Calculated properties

Calculations on AlGa2N5Sc2 (C2/m) with MACE-MPA-0+D3(BJ) (machine-learned potential) yield a shear modulus (VRH average) of 103.2 GPa, a Hill Young's modulus EH of 267.0 GPa, a ν_VRH of 0.294, a longitudinal wave velocity of the polycrystalline aggregate of 8.092 km/s, a shear sound speed (polycrystalline) of 4.372 km/s and a Debye temperature from elastic constants of 673.4 K.